Calculated properties

According to r²SCAN, Al<sub>2</sub>Si<sub>2</sub>O<sub>7</sub> (space group C2/c, monoclinic) has a net magnetic moment μ of 0.00 μB/atom.
According to r2SCAN+U, FeTa3S6 (space group P6322) has a net magnetic moment μ of 0.35 μB/atom.
According to r²SCAN, Ta<sub>5</sub>Nb<sub>2</sub>W<sub>5</sub> (space group C2/m, monoclinic) has a net magnetic moment μ of 0.00 μB/atom.
At the r2SCAN+rVV10 level, Li3Ni4SbO8 (space group C2/m) shows a net magnetic moment μ of 0.25 μB/atom.
According to HSE, BaNdGaO<sub>4</sub> (space group P2<sub>1</sub>2<sub>1</sub>2<sub>1</sub>, orthorhombic) (remark: 4f moments left out) has a net magnetic moment μ of 0.00 μB/atom.
At the r2SCANh level, Ga<sub>24</sub>HfSi<sub>5</sub>O<sub>48</sub> (space group P2/m, monoclinic) shows a net magnetic moment μ of 0.00 μB/atom.
At the r²SCAN level, Ba<sub>24</sub>Sr<sub>11</sub>TiO<sub>36</sub> (space group P1, triclinic) (remark: the magnetic order is undecided) shows a net magnetic moment μ of 0.01 μB/atom.
At the r²SCAN level, RbAg<sub>4</sub>In<sub>8</sub> (space group I4/mmm, tetragonal) shows a net magnetic moment μ of 0.00 μB/atom.
According to r²SCAN, Sr<sub>2</sub>LaBiO<sub>6</sub> (space group P2<sub>1</sub>/c, monoclinic) has a net magnetic moment μ of 0.00 μB/atom.
According to r2SCAN+rVV10, La<sub>2</sub>GaTe (space group Cmcm, orthorhombic) has a net magnetic moment μ of 0.00 μB/atom.
At the r2SCAN+rVV10 level, Sc<sub>2</sub>Hg<sub>3</sub>In<sub>3</sub> (space group Pmmm, orthorhombic) shows a net magnetic moment μ of 0.00 μB/atom.
According to GGA-PBEsol, KBiTe2 (space group R-3m) has a net magnetic moment μ of 0.00 μB/atom.